Simulation summary

1. Pt4SeS7 (Pm): rev-vdW-DF2 formation enthalpy -0.46 eV per atom
2. CaAg2SiSe4 (I222), (100) surface, 3.5 Å film: HISS ionization energy 6.67 eV
3. WMoSeTe3 (Pmn21), sheet, 2 layers: rVV10 (remark: doubtful) ionization energy 5.14 eV
4. yttrium fluoride (YF3) (#165): DFT (r2SCAN) formation enthalpy -4.47 eV per atom [measured: YF3 (YF3 type, Pnma): formation enthalpy = -1720 kJ/mol, or -4.457 eV/atom]
5. Ti3Pd4 (R-3), Co substituting for Pd (8-fold site), 1 in 16: hybrid DFT (HSE06) electronic density of states near the Fermi level (within about 0.4 eV) 0.592 states/eV per atom
6. FeCo2PtN (#123), H_i^{0}, 30 atoms per supercell: HISS total spin magnetic moment of the cell 42.14 μ_B, largest on-site spin moment 3.231 μ_B
7. ZrW2O8 (P-3m1): rev-vdW-DF2 highest zone-center phonon frequency of the computed cell 1017 cm-1
8. Nb5WMn4(1 1 0) surface (#123), 6.5 Å slab: DFT (r2SCAN) magnetization M 0.70 μB per atom
9. PdAl6Ge2 (#157), v_Ge^{0}, vs. pure elements, 27 atoms/cell: DFT (r2SCAN) formation energy E_f 0.37 eV
10. HfS3 (P21/m), Mg substituting for Hf, 12.5% Mg: r2SCAN+D3(BJ) (remark: doubtful: the cells may be in different spin or electronic states, so their differences needn't come from the stated change) total spin magnetic moment of the cell 2 μ_B, largest on-site spin moment 0.276 μ_B
11. Na2ScSbSeS3 (Pm): PET-OMat-S+D3(BJ) (machine-learned potential) G_VRH 32.10 GPa, E_Hill 79.16 GPa, highest zone-center phonon frequency of the computed cell 294.2 cm-1, mixing energy relative to Na2ScSbSe4 and Na2ScSbS4 in the P2/m structure 6.104 meV atom⁻¹, ν (Hill average) 0.233, speed of sound (longitudinal, polycrystalline) 4.958 km/s
12. In2Al6AsSb7 (#156), Cd_In (next to 3 As and 1 Sb), 1 out of 6: DFT (PBEsol) substitution energy 0.51 eV